Computed values

With rev-vdW-DF2, we obtain for cyclo[C(C(C)(CH3))CHCC(CH2)CHCH] adsorbed on Ru(0001) a d(C_ads–Ru_surf), shortest of 2.00 Å and a max. C-C bond length (adsorbate) of 1.51 Å.